Calculated properties

| formula | symmetry | system | method | ⁶⁹Ga nuclear quadrupole coupling eQV_zz/h [MHz] | net unpaired spin inside the atomic Voronoi polyhedron [electrons] |
|---|---|---|---|---|---|
| wurtzite GaN | P63mc | Na on Ga's site, charge -1, spin 1/2, about Cs symmetry, nucleus: Ga with 4 N at 1.94 to 1.96 Å, 3.44 Å from the atom with the most spin, mean of 2 alike | DD-PBE0 on HSE06 geometries | 4.10 | -0.001 |
| β-Ga2O3 | C2/m | Ti on Ga's site next to a vacancy of Ga, charge 0, spin 1, on the Ga site with 4 O at a mean 1.84 Å and the Ga site with 4 O at a mean 1.84 Å, about C2h symmetry, nucleus: Ga with 4 O at 1.83 to 1.88 Å, 3.25 Å from the atom with the most spin, mean of 4 alike | PBEsol on HSE06 geometries | 14.7 | -0.001 |
| monoclinic InGaZnO₄ (IGZO) | P2/m | Tc at the Ga position, Ga and Zn ordered in rows, charge +3, spin 1/2, about Cs symmetry, nucleus: Ga with 5 O at 1.84 to 2.09 Å, 3.44 Å from the atom with the most spin, mean of 2 alike | r2SCAN on HSE06 geometries | 42.5 | 0.001 |